Relaxed structures from a DFT study of hexafluorobutadiene adsorbed on amorphous HfO2 with 6.7 F per nm²

They can include metastable forms and reference structures, such as a clean host or a free molecule. Learned potentials proposed many of the starting structures, and made any amorphous part.

A slab (C4F14H6Hf28O55), relaxed in r2SCAN+rVV10 with the first 49 atoms held:
107
Lattice="11.0452 0 0 -0.3012 10.8186 0 0 0 34" pbc="T T F"
H 3.936 6.808 5
O 4.146 7.473 5.655
H 0.503 1.544 6.021
H 2.618 3.776 6.006
O 1.034 0.885 6.479
O 1.971 3.436 6.627
H 6.892 8.544 6.691
O 1.544 9.102 6.869
O 9.528 8.735 7.066
Hf 3.057 7.979 7.209
H 4.377 10.627 7.22
O 2.018 6.307 7.3
O 4.565 9.685 7.311
O 6.901 8.257 7.61
Hf -0.088 9.996 7.559
O 10.165 4.413 7.75
Hf 2.333 1.742 7.914
O 4.261 1.958 7.916
Hf 1.026 4.792 7.981
H 6.879 6.044 7.958
O 9.872 0.572 8.287
O 6.962 5.309 8.578
O 7.571 2.533 8.751
Hf 8.725 8.243 8.782
O 1.72 0.124 8.932
Hf 5.617 9.168 9.042
O 1.548 3.061 9.13
Hf 8.717 4.309 9.109
O 3.958 7.954 9.117
Hf 5.618 2.347 9.356
O 9.403 6.454 9.389
O 10.53 9.066 9.431
O 5.564 0.263 9.567
Hf 8.797 1.012 9.78
O 7.66 9.826 9.836
O 0.983 5.385 9.872
O 5.046 4.194 9.951
O 6.887 7.56 9.973
O 9.74 2.813 10.215
Hf 6.206 5.764 10.69
O 1.466 8.172 10.661
Hf 0.733 10.249 10.7
Hf -0.152 6.857 10.828
Hf 0.517 3.438 10.92
O 7.726 4.499 10.956
O 4.279 2.079 11.061
O 6.846 1.814 11.203
Hf 3.387 7.977 11.179
O 5.192 9.052 11.168
O 9.959 0.18 11.257
O 0.981 1.501 11.355
O 4.183 6.147 11.363
Hf 5.157 0.315 11.646
O 10.297 5.043 11.614
O 2.775 10.192 11.577
Hf 7.39 8.715 11.741
Hf 4.036 3.958 11.815
O 9.409 8.121 11.815
O 2.049 4.099 12.19
O 6.867 6.842 12.384
O 6.699 10.462 12.522
Hf 7.39 3.175 12.612
O 5.777 4.395 12.654
O 0.421 9.9 12.73
O 0.404 6.854 12.932
Hf 10.737 1.067 12.993
O 2.971 8.1 13.237
O 8.805 1.778 13.29
O -0.04 3.148 13.258
O 4.425 0.167 13.539
O 3.801 2.751 13.55
Hf 10.301 5.125 13.599
O 8.31 4.736 13.764
Hf 10.133 8.618 13.766
Hf 2.229 10.122 13.755
O 7.882 8.669 13.915
O 1.536 1.19 14.036
O 6.449 1.917 14.082
Hf 1.923 3.308 14.131
Hf 7.812 0.222 14.199
Hf 7.506 6.615 14.235
O 3.301 5.207 14.373
Hf 1.896 6.865 14.399
O 9.535 10.517 14.351
O 9.495 6.822 14.624
F 5.485 7.155 14.733
Hf 4.637 1.616 14.931
O 0.845 5.026 14.854
O 0.947 8.619 14.869
F 3.343 0.01 15.636
F 6.066 10.695 15.577
F 5.234 3.636 15.68
Hf 4.633 5.566 15.756
F 2.892 2.664 15.879
F 6.799 5.641 15.944
F 3.161 7.088 16.061
F 8.437 1.43 16.279
F 9.05 3.963 16.782
F 5.278 1.549 17.239
C 7.639 2.151 17.159
C 8.025 3.413 17.364
F 4.308 5.328 17.617
C 6.547 1.502 17.806
F 7.431 4.209 18.198
C 6.606 0.837 18.959
F 5.592 0.254 19.521
F 7.704 0.702 19.649

A slab (C4F14H6Hf28O55), relaxed in r2SCAN+rVV10 with the first 49 atoms held:
107
Lattice="11.0452 0 0 -0.3012 10.8186 0 0 0 34" pbc="T T F"
H 3.936 6.808 5
O 4.146 7.473 5.655
H 0.503 1.544 6.021
H 2.618 3.776 6.006
O 1.034 0.885 6.479
O 1.971 3.436 6.627
H 6.892 8.544 6.691
O 1.544 9.102 6.869
O 9.528 8.735 7.066
Hf 3.057 7.979 7.209
H 4.377 10.627 7.22
O 2.018 6.307 7.3
O 4.565 9.685 7.311
O 6.901 8.257 7.61
Hf -0.088 9.996 7.559
O 10.165 4.413 7.75
Hf 2.333 1.742 7.914
O 4.261 1.958 7.916
Hf 1.026 4.792 7.981
H 6.879 6.044 7.958
O 9.872 0.572 8.287
O 6.962 5.309 8.578
O 7.571 2.533 8.751
Hf 8.725 8.243 8.782
O 1.72 0.124 8.932
Hf 5.617 9.168 9.042
O 1.548 3.061 9.13
Hf 8.717 4.309 9.109
O 3.958 7.954 9.117
Hf 5.618 2.347 9.356
O 9.403 6.454 9.389
O 10.53 9.066 9.431
O 5.564 0.263 9.567
Hf 8.797 1.012 9.78
O 7.66 9.826 9.836
O 0.983 5.385 9.872
O 5.046 4.194 9.951
O 6.887 7.56 9.973
O 9.74 2.813 10.215
Hf 6.206 5.764 10.69
O 1.466 8.172 10.661
Hf 0.733 10.249 10.7
Hf -0.152 6.857 10.828
Hf 0.517 3.438 10.92
O 7.726 4.499 10.956
O 4.279 2.079 11.061
O 6.846 1.814 11.203
Hf 3.387 7.977 11.179
O 5.192 9.052 11.168
O 9.946 0.189 11.262
O 0.976 1.499 11.358
O 4.18 6.144 11.366
Hf 5.164 0.323 11.648
O 10.299 5.041 11.614
O 2.768 10.19 11.572
Hf 4.032 3.956 11.823
O 9.397 8.119 11.818
Hf 7.381 8.71 11.751
O 2.042 4.087 12.202
O 6.862 6.835 12.387
O 6.699 10.46 12.543
Hf 7.391 3.181 12.609
O 5.777 4.395 12.66
O 0.414 9.89 12.724
O 0.401 6.863 12.929
Hf 10.728 1.061 12.992
O 2.978 8.092 13.233
O -0.051 3.142 13.273
O 8.794 1.777 13.356
O 4.421 0.138 13.532
O 3.788 2.727 13.543
Hf 10.305 5.132 13.598
Hf 2.223 10.107 13.744
O 8.315 4.726 13.763
Hf 10.12 8.603 13.76
O 7.849 8.651 13.935
O 1.518 1.167 14.044
O 6.419 1.925 14.003
Hf 1.914 3.291 14.15
Hf 7.771 0.247 14.223
Hf 7.488 6.597 14.243
O 9.508 10.497 14.309
O 3.319 5.157 14.386
Hf 1.914 6.858 14.404
O 9.484 6.817 14.617
O 0.866 5.048 14.828
F 5.469 7.102 14.753
Hf 4.633 1.591 14.922
O 0.953 8.612 14.866
F 3.034 10.812 15.633
F 6.246 0.129 15.654
F 5.241 3.518 15.788
Hf 4.64 5.486 15.782
F 2.922 2.617 15.877
F 6.784 5.578 15.935
F 3.177 7.052 16.055
F 0.359 2.776 16.483
F 8.594 0.636 16.559
F 9.498 4.662 16.63
C 10.128 2.426 16.75
C 9.874 1.021 16.872
C 9.219 3.402 16.853
F 10.109 9.6 17.123
C 10.736 0.046 17.169
F 7.968 3.204 17.17
F 0.924 0.248 17.517
F 4.223 5.27 17.62

A slab (C4F14H6Hf28O55), relaxed in r2SCAN+rVV10 with the first 49 atoms held:
107
Lattice="11.0452 0 0 -0.3012 10.8186 0 0 0 34" pbc="T T F"
H 3.936 6.808 5
O 4.146 7.473 5.655
H 0.503 1.544 6.021
H 2.618 3.776 6.006
O 1.034 0.885 6.479
O 1.971 3.436 6.627
H 6.892 8.544 6.691
O 1.544 9.102 6.869
O 9.528 8.735 7.066
Hf 3.057 7.979 7.209
H 4.377 10.627 7.22
O 2.018 6.307 7.3
O 4.565 9.685 7.311
O 6.901 8.257 7.61
Hf -0.088 9.996 7.559
O 10.165 4.413 7.75
Hf 2.333 1.742 7.914
O 4.261 1.958 7.916
Hf 1.026 4.792 7.981
H 6.879 6.044 7.958
O 9.872 0.572 8.287
O 6.962 5.309 8.578
O 7.571 2.533 8.751
Hf 8.725 8.243 8.782
O 1.72 0.124 8.932
Hf 5.617 9.168 9.042
O 1.548 3.061 9.13
Hf 8.717 4.309 9.109
O 3.958 7.954 9.117
Hf 5.618 2.347 9.356
O 9.403 6.454 9.389
O 10.53 9.066 9.431
O 5.564 0.263 9.567
Hf 8.797 1.012 9.78
O 7.66 9.826 9.836
O 0.983 5.385 9.872
O 5.046 4.194 9.951
O 6.887 7.56 9.973
O 9.74 2.813 10.215
Hf 6.206 5.764 10.69
O 1.466 8.172 10.661
Hf 0.733 10.249 10.7
Hf -0.152 6.857 10.828
Hf 0.517 3.438 10.92
O 7.726 4.499 10.956
O 4.279 2.079 11.061
O 6.846 1.814 11.203
Hf 3.387 7.977 11.179
O 5.192 9.052 11.168
O 9.939 0.191 11.27
O 0.974 1.496 11.358
O 4.181 6.144 11.361
O 10.298 5.041 11.615
O 2.764 10.191 11.58
Hf 5.171 0.329 11.657
Hf 7.387 8.707 11.749
Hf 4.036 3.96 11.817
O 9.4 8.118 11.822
O 2.047 4.093 12.187
O 6.86 6.837 12.387
O 6.71 10.459 12.537
Hf 7.386 3.18 12.607
O 5.775 4.397 12.66
O 0.408 9.888 12.726
O 0.401 6.851 12.931
Hf 10.726 1.06 13
O 2.975 8.084 13.231
O -0.049 3.141 13.257
O 8.792 1.785 13.372
O 4.431 0.104 13.548
O 3.787 2.717 13.533
Hf 10.299 5.128 13.602
O 8.308 4.733 13.747
Hf 2.218 10.096 13.747
Hf 10.122 8.605 13.77
O 6.384 1.896 13.949
O 7.851 8.655 13.935
O 1.518 1.168 14.042
Hf 1.915 3.295 14.124
Hf 7.782 0.238 14.216
Hf 7.487 6.597 14.243
O 9.509 10.5 14.327
O 3.32 5.156 14.366
Hf 1.912 6.844 14.397
O 9.483 6.814 14.621
F 5.466 7.107 14.749
O 0.863 5.021 14.834
Hf 4.629 1.592 14.909
O 0.955 8.598 14.858
F 3.332 0.009 15.64
F 6.359 0.184 15.714
F 5.213 3.511 15.768
Hf 4.635 5.487 15.774
F 2.872 2.632 15.867
F 6.774 5.575 15.926
F 3.174 7.043 16.048
F 7.803 3.015 16.247
C 9.081 3.078 16.524
F 9.556 4.302 16.46
F 9.112 0.821 16.79
C 9.793 1.996 16.848
F 0.286 10.532 16.955
C 0.095 1.961 17.347
C 0.894 0.89 17.428
F 4.229 5.266 17.61
F 0.553 3.126 17.837
F 2.046 0.913 18.034
